Calculations on a neutral Mo-on-S antisite (site 4 of 4) in Nb2WMoS8 [Pmm2] (24-atom cell, from the pure elements) with SevenNet-0 (machine-learned potential) (remark: doubtful: it includes the strain energy of another functional's geometry) yield a defect formation energy of 2.66 eV.
Calculations on a neutral tungsten monovacancy in cubic WO₃ (32-atom supercell, W-rich conditions) with PBE (remark: doubtful: it includes the strain energy of another functional's geometry) yield a defect formation energy of 18.11 eV.